We ran r2SCAN+rVV10 on a Cl_Sb center in zinc-blende gallium(III) antimonide (space group F-43m) (remark: this charge state isn't settled) and found that its shortest Cl–Ga bond length, q = +2 is 2.49 Å, its Cl displacement from the ideal lattice site, charge state +2 is 0.35 Å, its shortest Cl–Ga bond length, q = 0 is 2.49 Å, its Cl displacement from the ideal lattice site, charge state 0 is 1.03 Å, its shortest Cl–Ga bond length, q = -2 is 2.44 Å and its Cl displacement from the ideal lattice site, charge state -2 is 1.55 Å.